When EuKSiS$_{4}$ (space group P2$_{1}$/m, No. 11) is calculated with r2SCAN, the ρλ along the worst axis is 626 ×10⁻¹⁶ Ω m² and the transport spin polarisation is 91 %. We ran r2SCAN on Zr$_{2}$Sb (space group P$\bar{6}$2m, No. 189) and found that its ρλ along the worst axis is 27.2 ×10⁻¹⁶ Ω m². When AlPd$_{9}$Nb$_{2}$ (space group P4/mmm, No. 123) is calculated with r2SCAN, the ρλ along the worst axis is 28.4 ×10⁻¹⁶ Ω m² and the transport spin polarisation is 18 %. When La2GaAl7 (space group P-4m2) is calculated with r2SCAN, the ρλ along the worst axis is 17.1 ×10⁻¹⁶ Ω m². We ran r2SCAN on SmPt3B (space group P4mm) and found that its ρλ along the worst axis is 30.4 ×10⁻¹⁶ Ω m². We ran r2SCAN on NiSrSi (space group P2$_{1}$/c, No. 14) and found that its ρλ along the worst axis is 51.3 ×10⁻¹⁶ Ω m². When tetragonal spinel Mn$_{2}$CuO$_{4}$ is calculated with r2SCAN+U, the ρλ along the worst axis is 62.2 ×10⁻¹⁶ Ω m² and the transport spin polarisation is 100 %. We ran r2SCAN on CuSc$_{3}$C$_{4}$ (space group Immm, No. 71) and found that its ρλ along the worst axis is 31.2 ×10⁻¹⁶ Ω m². When Bi$_{6}$InCa$_{2}$ (space group C2/m, No. 12) is calculated with r2SCAN+rVV10, the ρλ along the worst axis is 43.3 ×10⁻¹⁶ Ω m². We ran r2SCAN on Cr$_{5}$S$_{8}$ (space group C2/m, No. 12) and found that its ρλ along the worst axis is 171 ×10⁻¹⁶ Ω m² and its transport spin polarisation is 100 %. We ran r2SCAN on Nb$_{7}$As$_{4}$ (space group C2/m, No. 12) and found that its ρλ along the worst axis is 29.0 ×10⁻¹⁶ Ω m². When NiPt$_{2}$O$_{6}$As (space group C2/c, No. 15) is calculated with r2SCAN+U, the ρλ along the worst axis is 340 ×10⁻¹⁶ Ω m².